Within DFT (PBE), CdCu3O4 (space group #6) is found to have a Fermi-level density of states of 0.603 states/eV per atom. Within DFT (PBE), Si4Ge3C (space group #215) (+1.5% biaxial strain parallel to (001)) is found to have a Fermi-level density of states of 0.046 states/eV per atom. ZrWC2 (space group #123) was studied in DFT (LDA), where its Fermi-level density of states equals 0.355 states/eV per atom and its ⟨vF⟩ equals 7.550 10⁵ m/s. Within DFT (PBE), Ti6BSi2 (space group #189) is found to have a Fermi-level density of states of 0.607 states/eV per atom. Within DFT (PBEsol), a two-dimensional crystal of MnFeF4 is found to have a Fermi-level density of states of 1.098 states/eV per atom and a spin polarization near the Fermi level of -100 %. La2BiAlO6 (space group P4/mmm) was studied in DFT (r2SCAN) (remark: doubtful), where its Fermi-level density of states equals 0.241 states/eV per atom. L12 Pt3In (space group Pm-3m) (+1.6% biaxial strain in the (111) plane, other dimensions held) was studied in revPBE, where its Fermi-level density of states equals 0.826 states/eV per atom and its ⟨vF⟩ equals 3.797 10⁵ m/s. Within DFT (r2SCAN), MgPd2In (space group Fm-3m) is found to have a Fermi-level density of states of 0.359 states/eV per atom and a ⟨vF⟩ of 10.11 10⁵ m/s. A two-dimensional crystal of CuCo2I6 was studied in DFT (PBE) (remark: doubtful), where its Fermi-level density of states equals 0.747 states/eV per atom, its spin polarization near the Fermi level equals 71.81 % and its largest local magnetic moment (spin contribution) equals 0.681 Bohr magnetons. VPtS4 (space group P2/m) was studied in PBE+D3(BJ), where its Fermi-level density of states equals 0.413 states/eV per atom, its spin polarization near the Fermi level equals 79.70 % and its largest local magnetic moment (spin contribution) equals 1.118 Bohr magnetons. cubic perovskite SrNbO3 (space group #221) (-2.4% biaxial strain parallel to (001)) was studied in AM05 (remark: doubtful: the k-mesh, or the interpolation on it, may be too coarse), where its Fermi-level density of states equals 0.236 states/eV per atom. Within LDA+SOC, PtPdZn2 (space group #47) is found to have a Fermi-level density of states of 0.200 states/eV per atom and a ⟨vF⟩ of 10.52 10⁵ m/s. Ta2CrC2 (space group #166) was studied in PW91, where its Fermi-level density of states equals 0.534 states/eV per atom, its spin polarization near the Fermi level equals 57.88 % and its largest local magnetic moment (spin contribution) equals 1.448 Bohr magnetons. SrHfBi2Sb4 (space group #123) (+1% biaxial strain parallel to (001)) was studied in DFT (PBEsol) (remark: doubtful), where its Fermi-level density of states equals 0.618 states/eV per atom and its total energy per atom referenced to zero strain equals 0.548 meV per atom. Within r²SCAN+D3(BJ), W2NbC3 (space group #164) is found to have a Fermi-level density of states of 0.407 states/eV per atom. 1T-tungsten ditelluride was studied in rVV10, where its Fermi-level density of states equals 0.346 states/eV per atom, its ⟨vF⟩ equals 3.507 10⁵ m/s and its energy relative to the 2H phase equals 188.0 meV per atom. Within DFT (LDA), NaVSe2 (space group R-3m) is found to have a Fermi-level density of states of 1.492 states/eV per atom, a ⟨vF⟩ of 1.044 10⁵ m/s, a spin polarization near the Fermi level of 100 % and a largest local magnetic moment (spin contribution) of 2.248 Bohr magnetons. SrGa2 (space group P6/mmm) (on the lattice of CaGa2) was studied in DFT (PBE), where its Fermi-level density of states equals 0.471 states/eV per atom and its ⟨vF⟩ equals 6.432 10⁵ m/s. Within rSCAN, VNiAu (space group #44) is found to have a Fermi-level density of states of 0.696 states/eV per atom and a ⟨vF⟩ of 3.435 10⁵ m/s. La2LuFeO6 (space group #123) (P = 5 GPa) was studied in DFT (PBEsol), where its Fermi-level density of states equals 0.538 states/eV per atom, its spin polarization near the Fermi level equals -83.12 % and its largest local magnetic moment (spin contribution) equals 2.156 Bohr magnetons. Within DFT (PBE), ZrTiSi4 (space group #38) (uniaxial strain ∥ [010]: +1%, transverse dimensions constant) is found to have a Fermi-level density of states of 0.212 states/eV per atom, a total energy per atom referenced to zero strain of 1.088 meV per atom and a longitudinal stress in uniaxial tension (+) or compression (−) of 2.382 GPa. TiV (space group Cmmm) (on the lattice of TiNb) was studied in DFT (PBE), where its Fermi-level density of states equals 2.298 states/eV per atom, its ⟨vF⟩ equals 2.524 10⁵ m/s, its spin polarization near the Fermi level equals -8.79 % and its largest local magnetic moment (spin contribution) equals 0.562 Bohr magnetons. TaV2MoCN3 (space group P3m1) (+1.2% biaxial strain in the (0001) plane) was studied in DFT (PBE), where its Fermi-level density of states equals 0.290 states/eV per atom, its total energy per atom referenced to zero strain equals 5.607 meV per atom and its mean in-plane stress (negative in compression) equals 7.506 GPa. Within PBE+D2, alpha-molybdenum disilicide is found to have a Fermi-level density of states of 0.081 states/eV per atom and an energy difference ΔE with respect to the P6222 phase of -30.44 meV per atom.